[rev-vdW-DF2] Ir(CH2CHCH2)(CH2CHCH)* → Ir(CH2CHCH2)* + CH2CHCH* on Ir(100): stretched Ir-C bond length in the TS geometry (bond breaking) = 2.65 Å, magnitude of the imaginary vibrational wavenumber at the saddle point, slab kept rigid = 198 cm^-1, Bader charge on the adsorbate in the transition state (net) = -0.10 e, change in forward activation energy on including zero-point energy = -0.02 eV